Within r2SCAN with spin–orbit coupling, conduction electrons in As2Ge4Te7 (R-3m, #166) (remark: The undoped crystal's own electrons and holes change the coefficient by 10 μV/K or more up to 10¹⁹ per cm³ at 300 K, up to 10²⁰ at 600 K and up to 10²⁰ at 900 K, and the second set's often at heavier doping and lower temperature too. Those values, of which some even have their sign reversed, hang on the gap, and on giving electrons and holes the same relaxation time. r2SCAN can close a real gap) is found to have a thermoelectric power at 600 K and a carrier density of 1e+18 cm⁻³ of 78 uV/K, a thermoelectric power at 600 K and a carrier density of 1e+19 cm⁻³ of 21 uV/K and a thermoelectric power at 600 K and a carrier density of 1e+21 cm⁻³ of -106 uV/K. Within HSE06 with spin–orbit coupling, holes in BaCu2S2 (I4/mmm) is found to have a thermoelectric power at 600 K and a carrier density of 1e+18 cm⁻³ of 759 uV/K, a thermoelectric power at 600 K and a carrier density of 1e+19 cm⁻³ of 560 uV/K, a thermoelectric power at 600 K and a carrier density of 1e+20 cm⁻³ of 365 uV/K and a thermoelectric power at 600 K and a carrier density of 1e+21 cm⁻³ of 182 uV/K. Within HSE06 with spin–orbit coupling, conduction electrons in As2Se3 (P-1, #2) is found to have a thermoelectric power at 600 K and a carrier density of 1e+21 cm⁻³ of -64 uV/K. Electrons in Ta3S2 (Aem2) was studied in r2SCAN with spin–orbit coupling (remark: The undoped crystal's own electrons and holes change the coefficient by 10 μV/K or more up to 10²⁰ per cm³ at 300 K, up to 10²⁰ at 600 K and up to 10²¹ at 900 K, and the second set's often at heavier doping and lower temperature too. Those values, of which some even have their sign reversed, hang on the overlap, and on giving electrons and holes the same relaxation time. r2SCAN can close a real gap), where its thermoelectric power at 600 K and a carrier density of 1e+18 cm⁻³ equals 8 uV/K and its thermoelectric power at 600 K and a carrier density of 1e+19 cm⁻³ equals 5 uV/K. Within r2SCAN with spin–orbit coupling, conduction electrons in As2Ge3Te6 (R3m, #160) (remark: The undoped crystal's own electrons and holes change the coefficient by 10 μV/K or more up to 10²⁰ per cm³ at 300 K, up to 10²⁰ at 600 K and up to 10²¹ at 900 K, and the second set's often at heavier doping and lower temperature too. Those values, of which some even have their sign reversed, hang on the overlap, and on giving electrons and holes the same relaxation time. r2SCAN can close a real gap. HSE06 gives these bands no gap) is found to have a thermoelectric power at 600 K and a carrier density of 1e+20 cm⁻³ of 10 uV/K and a thermoelectric power at 600 K and a carrier density of 1e+21 cm⁻³ of -51 uV/K. Conduction electrons in O15Sr5Ta4 (P-3c1, #165) was studied in r2SCAN with spin–orbit coupling, where its thermoelectric power at 600 K and a carrier density of 1e+18 cm⁻³ equals -649 uV/K, its thermoelectric power at 600 K and a carrier density of 1e+19 cm⁻³ equals -452 uV/K, its thermoelectric power at 600 K and a carrier density of 1e+20 cm⁻³ equals -262 uV/K and its thermoelectric power at 600 K and a carrier density of 1e+21 cm⁻³ equals -133 uV/K. Within HSE06 with spin–orbit coupling, mobile holes (h⁺) in Cd5OS4 (I-4m2, #119) is found to have a thermoelectric power at 600 K and a carrier density of 1e+18 cm⁻³ of 695 uV/K, a thermoelectric power at 600 K and a carrier density of 1e+19 cm⁻³ of 497 uV/K, a thermoelectric power at 600 K and a carrier density of 1e+20 cm⁻³ of 302 uV/K and a thermoelectric power at 600 K and a carrier density of 1e+21 cm⁻³ of 124 uV/K. Within HSE06 with spin–orbit coupling, mobile holes (h⁺) in GeH2O4Sr (I-42d, #122) (remark: The holes are so heavy that they may hop rather than move in bands, which the calculation assumes) is found to have a thermoelectric power at 600 K and a carrier density of 1e+18 cm⁻³ of 856 uV/K, a thermoelectric power at 600 K and a carrier density of 1e+19 cm⁻³ of 658 uV/K, a thermoelectric power at 600 K and a carrier density of 1e+20 cm⁻³ of 460 uV/K and a thermoelectric power at 600 K and a carrier density of 1e+21 cm⁻³ of 262 uV/K. Within r2SCAN with spin–orbit coupling, conduction electrons in As2Ge2Te5 (P-3m1, #164) (remark: The undoped crystal's own electrons and holes change the coefficient by 10 μV/K or more up to 10¹⁸ per cm³ at 300 K, up to 10¹⁹ at 600 K and up to 10²⁰ at 900 K, and the second set's often at heavier doping and lower temperature too. Those values, of which some even have their sign reversed, hang on the gap, and on giving electrons and holes the same relaxation time. r2SCAN usually makes a gap too narrow. HSE06 gives these bands a gap of 0.37 eV) is found to have a thermoelectric power at 600 K and a carrier density of 1e+18 cm⁻³ of 8 uV/K. Mobile holes (h⁺) in As2BaCu4 (R-3m, #166) was studied in r2SCAN with spin–orbit coupling (remark: The undoped crystal's own electrons and holes change the coefficient by 10 μV/K or more up to 10²¹ per cm³ at 300 K, up to 10²¹ at 600 K and up to 10²¹ at 900 K, and the second set's often at heavier doping and lower temperature too. Those values, of which some even have their sign reversed, hang on the overlap, and on giving electrons and holes the same relaxation time. r2SCAN can close a real gap), where its thermoelectric power at 600 K and a carrier density of 1e+18 cm⁻³ equals -5 uV/K, its thermoelectric power at 600 K and a carrier density of 1e+19 cm⁻³ equals -5 uV/K, its thermoelectric power at 600 K and a carrier density of 1e+20 cm⁻³ equals -4 uV/K and its thermoelectric power at 600 K and a carrier density of 1e+21 cm⁻³ equals 4 uV/K. Mobile holes (h⁺) in D024 HfPt3 (P63/mmc, #194) was studied in r2SCAN with spin–orbit coupling (remark: The undoped crystal's own electrons and holes change the coefficient by 10 μV/K or more up to 10²⁰ per cm³ at 300 K, up to 10²¹ at 600 K and up to 10²¹ at 900 K, and the second set's often at heavier doping and lower temperature too. Those values, of which some even have their sign reversed, hang on the overlap, and on giving electrons and holes the same relaxation time), where its thermoelectric power at 600 K and a carrier density of 1e+18 cm⁻³ equals -9 uV/K and its thermoelectric power at 600 K and a carrier density of 1e+19 cm⁻³ equals -9 uV/K. Electrons in NbNiTe5 (Cmcm) was studied in HSE06 with spin–orbit coupling, where its thermoelectric power at 600 K and a carrier density of 1e+18 cm⁻³ equals 0 uV/K, its thermoelectric power at 600 K and a carrier density of 1e+19 cm⁻³ equals 0 uV/K, its thermoelectric power at 600 K and a carrier density of 1e+20 cm⁻³ equals 0 uV/K and its thermoelectric power at 600 K and a carrier density of 1e+21 cm⁻³ equals 0 uV/K. Conduction electrons in B6Yb (Pm-3m, #221) was studied in HSE06 with spin–orbit coupling, where its thermoelectric power at 600 K and a carrier density of 1e+18 cm⁻³ equals -55 uV/K, its thermoelectric power at 600 K and a carrier density of 1e+19 cm⁻³ equals -56 uV/K, its thermoelectric power at 600 K and a carrier density of 1e+20 cm⁻³ equals -66 uV/K and its thermoelectric power at 600 K and a carrier density of 1e+21 cm⁻³ equals -34 uV/K. Conduction electrons in BeTe2Zn (I-42d, #122) was studied in HSE06 with spin–orbit coupling, where its thermoelectric power at 600 K and a carrier density of 1e+18 cm⁻³ equals -578 uV/K, its thermoelectric power at 600 K and a carrier density of 1e+19 cm⁻³ equals -382 uV/K, its thermoelectric power at 600 K and a carrier density of 1e+20 cm⁻³ equals -209 uV/K and its thermoelectric power at 600 K and a carrier density of 1e+21 cm⁻³ equals -101 uV/K. Within HSE06 with spin–orbit coupling, electrons in Pb3Ti2O7 (I4/mmm) is found to have a thermoelectric power at 600 K and a carrier density of 1e+18 cm⁻³ of -635 uV/K, a thermoelectric power at 600 K and a carrier density of 1e+19 cm⁻³ of -436 uV/K, a thermoelectric power at 600 K and a carrier density of 1e+20 cm⁻³ of -241 uV/K and a thermoelectric power at 600 K and a carrier density of 1e+21 cm⁻³ of -90 uV/K. Within r2SCAN with spin–orbit coupling, conduction electrons in BaCu2P4 (Fddd, #70) (remark: The undoped crystal's own electrons and holes change the coefficient by 10 μV/K or more up to 10²¹ per cm³ at 300 K, up to 10²¹ at 600 K and up to 10²¹ at 900 K, and the second set's often at heavier doping and lower temperature too. Those values, of which some even have their sign reversed, hang on the overlap, and on giving electrons and holes the same relaxation time. r2SCAN can close a real gap. HSE06 gives these bands no gap) is found to have a thermoelectric power at 600 K and a carrier density of 1e+19 cm⁻³ of 1 uV/K and a thermoelectric power at 600 K and a carrier density of 1e+20 cm⁻³ of -3 uV/K. Within r2SCAN with spin–orbit coupling, conduction electrons in GeHfTe (P4/nmm, #129) (remark: The undoped crystal's own electrons and holes change the coefficient by 10 μV/K or more up to 10²¹ per cm³ at 300 K, up to 10²¹ at 600 K and up to 10²¹ at 900 K, and the second set's often at heavier doping and lower temperature too. Those values, of which some even have their sign reversed, hang on the overlap, and on giving electrons and holes the same relaxation time. r2SCAN can close a real gap. HSE06 gives these bands no gap) is found to have a thermoelectric power at 600 K and a carrier density of 1e+18 cm⁻³ of 1 uV/K, a thermoelectric power at 600 K and a carrier density of 1e+19 cm⁻³ of 1 uV/K, a thermoelectric power at 600 K and a carrier density of 1e+20 cm⁻³ of 1 uV/K and a thermoelectric power at 600 K and a carrier density of 1e+21 cm⁻³ of 4 uV/K. Mobile holes (h⁺) in pyrochlore Lu2O7Sn2 was studied in HSE06 with spin–orbit coupling, where its thermoelectric power at 600 K and a carrier density of 1e+18 cm⁻³ equals 767 uV/K, its thermoelectric power at 600 K and a carrier density of 1e+19 cm⁻³ equals 569 uV/K, its thermoelectric power at 600 K and a carrier density of 1e+20 cm⁻³ equals 371 uV/K and its thermoelectric power at 600 K and a carrier density of 1e+21 cm⁻³ equals 181 uV/K. Within r2SCAN with spin–orbit coupling, mobile holes (h⁺) in HLaO (P4/nmm, #129) is found to have a thermoelectric power at 600 K and a carrier density of 1e+21 cm⁻³ of 77 uV/K. Within HSE06 with spin–orbit coupling, mobile holes (h⁺) in HfIn2S3 (P21/m, #11) is found to have a thermoelectric power at 600 K and a carrier density of 1e+18 cm⁻³ of -12 uV/K. Electrons in LiLaGe2 (Pnma) was studied in HSE06 with spin–orbit coupling, where its thermoelectric power at 600 K and a carrier density of 1e+18 cm⁻³ equals 5 uV/K and its thermoelectric power at 600 K and a carrier density of 1e+19 cm⁻³ equals 5 uV/K. Within HSE06 with spin–orbit coupling, holes in Zn4B6O12Se (I-43m) is found to have a thermoelectric power at 600 K and a carrier density of 1e+18 cm⁻³ of 819 uV/K, a thermoelectric power at 600 K and a carrier density of 1e+19 cm⁻³ of 621 uV/K, a thermoelectric power at 600 K and a carrier density of 1e+20 cm⁻³ of 423 uV/K and a thermoelectric power at 600 K and a carrier density of 1e+21 cm⁻³ of 228 uV/K. Conduction electrons in BaBi2Nb2O9 (I4/mmm, #139) was studied in HSE06 with spin–orbit coupling, where its thermoelectric power at 600 K and a carrier density of 1e+18 cm⁻³ equals -626 uV/K, its thermoelectric power at 600 K and a carrier density of 1e+19 cm⁻³ equals -428 uV/K, its thermoelectric power at 600 K and a carrier density of 1e+20 cm⁻³ equals -241 uV/K and its thermoelectric power at 600 K and a carrier density of 1e+21 cm⁻³ equals -82 uV/K.